Simulation summary

Ga1 Pd2 Sr1 Zn1 [I-4m2]
functional: PBEsol
remark: doubtful
Drude ħω_p (c-axis component): 4.326 eV
ρλ along the c-axis: 19.17 10⁻¹⁶ Ω m²

Cu2 In1 Mg3 [P4/mmm], +1.5% biaxial (001) strain at constant perpendicular cell length
functional: SCAN
electronic DOS in a window of about ±0.2 eV centered on the Fermi energy: 0.290 states/eV per atom

La2 O2 Te1 [I4/mmm], uniaxial strain ∥ [110]: +1.5%
functional: LAK
theoretical electronic band gap: 2.5 eV

In2 Ni3 Ti1 [P4/mmm]
functional: r²SCAN
formation energy from the elements: -0.3 eV/atom